DFT-PBEsol predicts that a neutral Te-on-S antisite (site 1 of 2) in Ge2STe (space group Cm) (32-atom cell, from the pure elements) has an E_form of 0.56 eV.
revPBE predicts that a neutral B vacancy in Na3BN2 (space group P21/c) (24-atom cell, from the pure elements) (remark: doubtful: it includes the strain energy of another functional's geometry) has an E_form of 4.72 eV.
MACE-MPA-0 (machine-learned potential) gives neutral copper on the silver site in AgBr4Cu3 (space group P-42m) (-2% biaxial strain in the (001) plane of the ordered structure, 32-atom supercell, referenced to the pure elements) an E_form of 0.18 eV.
DFT-PBE predicts that a neutral interstitial oxygen atom in Mo6S8Sb (space group R-3) (30-atom cell, chemical potentials of the pure elements) (remark: doubtful: it includes the strain energy of another functional's geometry) has an E_form of 0.00 eV.
DFT-r2SCAN predicts that a neutral missing boron atom in B2CLuNi2 (space group I4/mmm) (30-atom cell, chemical potentials of the pure elements) (remark: doubtful: it includes the strain energy of another functional's geometry) has an E_form of 1.71 eV.
PET-MAD-S 1.6 (machine-learned potential) predicts that the neutral rubidium self-interstitial in vacancy-ordered double perovskite Cl6Rb2W (space group Fm-3m) (36-atom cell, chemical potentials of the pure elements) has an E_form of 0.01 eV.
DFT-r2SCAN predicts that a neutral missing titanium atom (site 1 of 3) in ordered Zr0.25Ti0.75O2 (space group P2) (24-atom cell, chemical potentials of the pure elements) has an E_form of 16.28 eV.
SevenNet-l3i5 (machine-learned potential) gives neutral gallium on the aluminum site in AlGaIn2P4 (space group R3m) (32-atom cell, chemical potentials of the pure elements) an E_form of 0.45 eV.
DFT-PBE gives a neutral missing silicon atom (site 2 of 2) in Ge3Si2Sn (space group P3m1) (24-atom cell, chemical potentials of the pure elements) an E_form of 2.04 eV.
DFT (LDA) predicts that a neutral Si vacancy (next to 3 C and 1 Ge) in Si3C2Ge (space group C2) (36-atom cell, from the pure elements) (remark: doubtful: it includes the strain energy of another functional's geometry) has an E_form of 1.64 eV.
DFT-PBE predicts that neutral platinum on the iron site (next to 3 Fe, 6 Ni and 3 Pt) in FeNiPt (space group Cm) (36-atom cell, chemical potentials of the pure elements) has an E_form of -0.09 eV.
DFT-PBEsol predicts that a neutral missing nitrogen atom (site 1 of 3) in CN3Zr6 (space group R3) (30-atom cell, chemical potentials of the pure elements) (remark: doubtful: it includes the strain energy of another functional's geometry) has an E_form of 3.93 eV.
DFT-PBEsol gives a neutral Sn vacancy in Sn2Si3Ge5 (space group I-4m2) (30-atom cell, from the pure elements) an E_form of 2.11 eV.
DFT-PBE predicts that the neutral magnesium self-interstitial in ordered Mg0.5Zn0.5Se (space group R-3m) (28-atom cell, chemical potentials of the pure elements) (remark: doubtful: it includes the strain energy of another functional's geometry) has an E_form of 0.07 eV.
DFT-PBEsol gives a neutral missing oxygen atom in Al2CO (space group P-6m2) (32-atom cell, chemical potentials of the pure elements) an E_form of 5.56 eV.
DFT-r2SCAN gives the neutral carbon self-interstitial in CN5Ti6 (space group P-1) (24-atom cell, chemical potentials of the pure elements) an E_form of 6.06 eV.
DFT-PBE predicts that a neutral missing germanium atom (site 2 of 2) in Ge2HfO8Zr (space group I-4m2) (36-atom cell, chemical potentials of the pure elements) (remark: doubtful: it includes the strain energy of another functional's geometry) has an E_form of 10.95 eV.
DFT-r2SCAN gives a neutral Li interstitial in HfO2 (space group Pca21) (24-atom cell, Hf-rich) an E_form of 2.27 eV.
SevenNet-0 (machine-learned potential) predicts that a neutral Zr vacancy in ZrO2 (space group Pca21) (24-atom cell, O-rich) has an E_form of 5.29 eV.
r2SCAN+SOC gives a neutral Ge vacancy (next to 2 Ge, 3 Si and 5 W) in WGeSi (space group Amm2) (24-atom cell, from the pure elements) (remark: doubtful: it includes the strain energy of another functional's geometry) an E_form of 1.49 eV.
SevenNet-l3i5 (machine-learned potential) gives neutral tantalum on the tungsten site in S2Se2TaW (space group P3m1) (24-atom cell, chemical potentials of the pure elements) (remark: doubtful: it includes the strain energy of another functional's geometry) an E_form of -0.57 eV.
DFT-r2SCAN predicts that a neutral missing arsenic atom in AsMo (space group P6_3/mmc) (Mo-rich environment, 32 atoms per supercell) has an E_form of 2.49 eV.
DFT-PBEsol predicts that a neutral missing platinum atom (4-fold site) in O6Pt3Zn (space group Cmmm) (30-atom cell, chemical potentials of the pure elements) (remark: doubtful) has an E_form of 2.54 eV.
DFT (LDA) gives a neutral interstitial copper atom in InP (P-rich environment, 32 atoms per supercell) an E_form of 1.94 eV.